{"compound": "Ir(acac)3 adsorbed on Ir(111) precovered with 1.9 acac per nm²", "system": "1.61 nm² cell, acac: acetylacetonate", "method": "r2SCAN+rVV10//rev-vdW-DF2", "remark": "the same calculation in rev-vdW-DF2 missed its lab check on clean surfaces", "E_ads (negative if bound) [eV]": -1.33}
{"compound": "monoclinic IGZO", "space_group": "P2/m, #10", "system": "V_{Zn} defect, Ga and Zn ordered in rows, charge -1, spin 1/2, about Cs symmetry, nucleus: In with 6 O at 2.13 to 2.21 Å, 2.2 Å from the atom with the most spin", "method": "PBEsol on HSE06 geometries", "remark": "this charge is never the stable one; the isotropic part lacks core polarization", "¹¹⁵In isotropic hyperfine constant [MHz]": -116, "axial hyperfine parameter b for indium-115 (with A∥ = a + 2b) [MHz]": -0.63}
{"compound": "PF adsorbed on Si-terminated tetragonal MoSi2(112)", "method": "RPBE//rev-vdW-DF2", "remark": "the same calculation in rev-vdW-DF2 missed its lab check", "formation energy taking HF(g), PH3(g) and H2(g) as reference states [eV]": -0.52}
{"compound": "charge-compensated Al/Y co-doped polar orthorhombic ZrO2 (Pca2_1) with Al on 3.12% and Y on 3.12% of cation sites and vacancies on 1.56% of O sites", "system": "zero stress, single Zr30AlYO63 SQS cell, homogeneous polarization switching with polar and spacer layers interchanged", "method": "HSE06 on r2SCAN+rVV10 geometries", "remark": "not checked against measurements", "switching barrier Eb [meV per formula unit]": 24.8}
{"compound": "atomic chlorine adsorbed on CoAl(110) exposing both Al and Co atoms", "method": "rev-vdW-DF2", "adsorption zero-point energy difference, adsorbed minus free state [eV]": 0.03, "net charge of the adsorbed species by Bader analysis [e]": -0.66, "ΔΦ (after minus before adsorption) at one adsorbate per 0.91 nm² [eV]": -0.04, "highest harmonic vibrational frequency of the adsorbate [cm^-1]": 229}
{"compound": "aqueous half-reaction [MoCl3(OH)(H2O)2] + H⁺ + e⁻ ⇌ [MoCl3(H2O)3]", "method": "ωB97M-V/C-PCM//B3LYP-D4 with no outer waters", "remark": "the same calculation in ωB97M-V/SMD missed its lab check", "standard reduction potential vs. SHE [V]": 0.55}
{"compound": "LiNbO3-type lithium tantalate", "system": "Y_{Ta} defect", "method": "DD-RSH-CAM", "(2-/1-) thermodynamic transition level above the valence band edge [eV]": 2.13, "(2-/1-) thermodynamic transition level below the conduction band edge [eV]": 4.49}
{"compound": "CH3(a) → CH2(a) + H(a) on CoSi(100)-Co/Si", "method": "rev-vdW-DF2", "remark": "not checked against measurements", "reaction energy with each species adsorbed separately [eV]": 0.46}
{"compound": "the aqueous reaction Br2 + SiH2(SiH3)2 → SiH3Br + SiH2Br(SiH3)", "system": "undissociated molecules at 1 mol/L in pure water, no explicit solvent", "method": "DLPNO-CCSD(T)/CBS//B3LYP-D4 plus ωB97M-V/SMD solvation", "remark": "checked against only a few measurements", "change in Gibbs energy on reaction at 25 °C [kJ mol⁻¹]": -267.9}
{"compound": "a free-standing (111) film of 10 cation layers cut from polar orthorhombic (Pca21) ZrO2", "system": "polar axis c, with 4 H2O taken up on each face and 1 × (H⁺ taken off on the positive face and H⁺ added on the negative face) per 46 Å² cell", "method": "one-shot HSE06 on r2SCAN+rVV10 orbitals and geometries", "remark": "not checked against measurements; some molecules are loosely bound and turn easily; sensitive to the arrangement of H; the k-mesh can miss a band edge", "ionisation potential at the positive polar surface [eV]": 7.06, "ionisation energy at the polarisation's negative face [eV]": 6.01, "E_vac − E_CBM at the positive polar face [eV]": 1.56, "Eea (negatively polarised face) [eV]": 0.51, "computed band gap (counting any surface states) [eV]": 5.50}
{"compound": "Co(iPr-amd) adsorbed on Si-terminated CoSi2(111)", "system": "iPr-amd: N,N'-diisopropylacetamidinate", "method": "RPBE//rev-vdW-DF2", "remark": "the same calculation in rev-vdW-DF2 missed its lab check", "formation energy ΔEf with respect to solid cobalt and gaseous CH4, NH3 and H2 [eV]": 7.58}
{"compound": "atomic F adsorbed on hydroxylated monoclinic HfO2(001) (bridging OH: 7.6 nm⁻²)", "system": "surface coverage 0.95 /nm²", "method": "r2SCAN+rVV10", "remark": "a bond of the surface opens", "d_min(F_ads-Hf_surf) [Å]": 2.10}
{"compound": "CO on Ru(0001) with 3.9 preadsorbed N atoms per nm²", "system": "lateral cell area: 1.02 nm²", "method": "rev-vdW-DF2", "remark": "the search may have missed a lower arrangement of the layer", "net charge of the adsorbed species by Bader analysis [e]": -0.18, "ΔΦ (after minus before adsorption) [eV]": 0.15, "highest harmonic vibrational frequency of the adsorbate [cm^-1]": 1979}
{"compound": "Al4Ca", "space_group": "I4/mmm", "system": "off-center C on Al's site, the 4e Al site", "method": "DFT (r2SCAN)", "remark": "a host atom left its site as it relaxed; may depend on the cell's size", "relaxation volume V_rel calculated with a supercell of 180 lattice sites [Å3]": -24.8, "shortest defect–Al distance [Å]": 2.03, "displacement of the C defect atom from its site center [Å]": 0.91}
{"compound": "amorphous indium zinc oxide with an atomic In:Zn ratio of 1:3", "system": "Zn atom (bonded to 4 O; 2.90 Å from the defect) at interstitial H (charge +1; as a hydroxyl; nearest metals Zn at 2.4 Å, Zn at 2.4 Å, Zn at 2.5 Å, Zn at 2.9 Å and Zn at 2.9 Å)", "method": "LAK on r2SCAN geometries", "remark": "such values missed their lab check; a learned potential made the glass", "⁶⁷Zn NQCC (C_Q) [MHz]": 33.4}
{"compound": "Σ27 (115)[1-10] symmetric tilt grain boundary in L12 Al3Sc", "method": "DFT (r2SCAN)", "remark": "not checked against measurements", "grain boundary formation energy [J/m2]": 0.957, "ΔV/A [Å]": 0.37}
{"compound": "amorphous 2:2:1 indium-gallium-zinc oxide", "system": "O atom (bonded to 1 In and 2 Ga; 3.40 Å from the defect) at interstitial H (charge +1; as a hydroxyl; nearest metals Ga at 2.3 Å, Ga at 2.5 Å, Zn at 2.6 Å, In at 2.7 Å and Zn at 3.2 Å)", "method": "DFT (r2SCAN)", "remark": "such values missed their lab check; a learned potential made the glass", "¹⁷O quadrupole coupling C_Q (eQV_zz/h) [MHz]": -2.52, "electric field gradient asymmetry parameter": 0.83}
{"compound": "Br adatom on Si-terminated TaSi2(10-12)", "method": "r2SCAN+rVV10//rev-vdW-DF2", "remark": "the same calculation in rev-vdW-DF2 missed its lab check", "E_ads (negative if bound) [eV]": -3.28, "formation energy relative to HBr(g) and H2(g) [eV]": -1.59}
{"compound": "Al2O3 (amorphous, 7.2 surface F per nm²)", "system": "reaction F* + HfCl4 → Cl* + HfFCl3, 1.11 nm² periodic slab, gas held at 10 Pa", "method": "transition-state theory on rev-vdW-DF2//r2SCAN+rVV10", "remark": "this method missed its lab check on sticking probabilities; a higher saddle may lie on the way; a lower path may exist; includes a rearrangement of the surface; one patch of a glass that a learned potential made; other bonds change too; the saddle may be that of another motion; the slab has a lower form; with estimated vibrations", "Arrhenius activation energy of the surface reaction starting from the adsorbed state at 250 °C [eV]": 0.67, "common logarithm of the forward reaction rate coefficient (per second, from the adsorbed state) at 250 °C": 6.5}
{"compound": "gas-phase reaction BCl2(NEt2) → BHCl2 + EtN=CHMe", "method": "transition-state theory on ωB97M(2)//PBE0-D3(BJ)", "remark": "not checked against measurements", "log10 of the high-pressure-limit rate constant in s⁻¹ at 200 °C": -14.4, "log10 of the high-pressure-limit rate constant in s⁻¹ at 300 °C": -9.5, "log10 of the high-pressure-limit rate constant in s⁻¹ at 400 °C": -6.1}
{"compound": "bare Cu(111) surface", "system": "ordered monolayer of the phosphonic acid C8H19O3P (R-PO(OH)2 → RPO3* + H2, R = octyl), 2-molecule cell, 5.21 molecules/nm²", "method": "rev-vdW-DF2", "remark": "not checked against measurements; includes a rearrangement of the surface", "monolayer formation energy per molecule from the uncoated substrate and the vapor (negative values favorable) [eV]": -1.01, "reaction energy per unit area relative to the uncoated surface and gas-phase molecules (negative = favorable) [eV/nm²]": -5.3}
{"compound": "ceria (CeO2)", "space_group": "Fm-3m", "system": "interstitial Si", "method": "hybrid DFT (HSE06)", "remark": "r2SCAN misplaces the host's 4f levels; a lower state may be missing; the host's gap may be too narrow; this method missed its lab check", "(3+/4+) thermodynamic transition level above the valence band edge [eV]": 2.90, "(3+/4+) thermodynamic transition level below the conduction band edge [eV]": 0.73}
{"compound": "C2H6 adsorbed on Ni(111)", "method": "rev-vdW-DF2", "r_max(C–H), adsorbate-internal bonds [Å]": 1.11, "carbon–carbon bond length in the adsorbate [Å]": 1.52}
{"compound": "(0001)-oriented wurtzite Al0.75Sc0.25N between short-circuited nitrogen-terminated TaN(111) electrodes", "system": "film thickness 8 cation layers, ordered zigzag chains of the minor cation, B1-TaN constrained to the film's in-plane lattice, abrupt junctions, one domain, polarization away from the junction considered", "method": "r2SCAN+rVV10", "remark": "not checked against measurements; an electrode reconstructed", "N(film)–Ta(electrode) contacts per unit interface area [per nm²]": 16.7, "d_min(N_film–Ta_electrode) [Å]": 2.12, "average N–Ta contact length (N in the film, Ta in the electrode) [Å]": 2.38, "Sc(film)–N(electrode) contacts per unit interface area [per nm²]": 2.8, "d_min(Sc_film–N_electrode) [Å]": 2.45, "average Sc–N contact length (Sc in the film, N in the electrode) [Å]": 2.45}
{"compound": "atomic S/Rh(111), clean surface", "system": "surface coverage 1.01 /nm²", "method": "RPBE", "remark": "the same calculation in r2SCAN+rVV10 missed its lab check", "adsorption energy E_ads (negative = exothermic) [eV]": -5.01}
{"compound": "amorphous 1:4:1 indium-gallium-zinc oxide", "system": "O atom (neighbours Ga at 1.78 Å (which has 4 O), Ga at 1.79 Å (4 O); 2.95 Å from the defect) at an O vacancy holding one H (charge -1; as H on metal; the missing O was bonded to 3 Ga; nearest metals Ga at 1.5 Å, Ga at 1.6 Å, Ga at 2.1 Å, Ga at 2.7 Å and Ga at 3.4 Å)", "method": "r2SCAN ΔSCF", "remark": "not checked against measurements; a learned potential made the glass; metals trap two of the electrons, and in HSE06 such forms are almost never as stable as charge +1; without the cell's charged background, about 0.2 eV higher per unit of positive charge", "O 1s BE shift vs. mean O BE of the defect-free film [eV]": -0.71}
{"compound": "aqueous cleavage of the Zn-O bond of Zn(OH)(H2O)2-OZn(OH)(H2O)2 (a cluster model of an oxide of In, Ga, Zn or Sn, such as IGZO or ITO) by water (helped by NH3)", "system": "3 additional explicit water molecules, 1 M etchant, hydrolysis", "method": "ωB97M-V/SMD//B3LYP-D4", "remark": "this method missed its lab check; the change with temperature is unreliable; the metal has fewer neighbors than in many solids, so may react far more easily than its film; the metal may hold too few waters; ωB97M-V's barriers on metals are below measured ones; forms with a further bridge, which can be much lower, were left out", "largest free energy barrier at 80 °C measured from the reactants or any preceding on- or off-pathway minimum [kJ mol⁻¹]": 63.7, "log₁₀(k_TST/s⁻¹) per bond (80 °C, [etchant] = 1 M)": 3.4}
{"compound": "Ge(100)-(2×1):H with one H per dimer atom", "system": "GeCl4 adsorbed, slab cell with a surface area of 1.28 nm²", "method": "HSE06-D3(BJ)//r2SCAN+rVV10", "remark": "not checked against measurements", "molecular adsorption energy (negative if bound) [eV]": -0.54}
{"compound": "(Sc + Ta)-doped rutile TiO2 (16-f.u. cell, Ti sites substituted with 1 Sc and 1 Ta)", "system": "lowest arrangement found, stress-free, space group Fmm2, the ideal rutile cell's axes a ≤ b", "method": "DFT (LDA)", "remark": "not checked against measurements", "unit cell parameter a [Å]": 4.572, "lattice parameter b [Å]": 4.572, "c-axis lattice constant [Å]": 2.944, "unit-cell volume per formula unit (V/Z) [Å3]": 30.77}
{"compound": "Al(CH3)F_ads on molybdenum (321)", "method": "rev-vdW-DF2", "remark": "this method missed its lab check", "formation energy ΔEf with respect to solid aluminum and gaseous CH4, HF and H2 [eV]": -2.76}
{"compound": "amorphous indium gallium oxide with an atomic In:Ga ratio of 1:2", "system": "O atom (neighbours Ga at 1.83 Å (which has 4 O), In at 2.07 Å (4 O), In at 2.13 Å (6 O)), defect-free, melt-quenched sample 1", "method": "LAK ΔSCF on r2SCAN geometries", "remark": "not checked against measurements; a learned potential made the glass", "O 1s BE shift vs. mean O BE of the defect-free film [eV]": 0.30}
{"compound": "single gas-phase pair of neutral H and P atoms", "system": "lowest-lying state found, measured from the free-atom dissociation limit", "method": "scalar-relativistic ωB97M-V", "remark": "not checked against measurements", "pair interaction energy at an interatomic distance of 0.05 Å [eV]": 3137.1, "pair interaction energy at an interatomic distance of 0.07 Å [eV]": 2019.7, "pair interaction energy at an interatomic distance of 0.1 Å [eV]": 1217.4, "pair interaction energy at an interatomic distance of 0.125 Å [eV]": 861.5, "pair interaction energy at an interatomic distance of 0.15 Å [eV]": 636.8, "pair interaction energy at an interatomic distance of 0.2 Å [eV]": 382.2}